rev-vdW-DF2 predicts that the surface reaction SiH<sub>2</sub>Br<sub>2</sub>_ads → SiH<sub>2</sub>Br_ads + Br_ads on single-crystal W(110) (remark: it probably has a faster way to split; further bonds break past the saddle) has a breaking Si-Br bond distance at the TS of 2.78 Å, a transition-state imaginary-mode wavenumber with immobile slab atoms, sign dropped of 70 1/cm, a net Bader charge of the adsorbate at the transition state of -0.95 e and a ZPVE correction to the forward barrier height of -0.06 eV.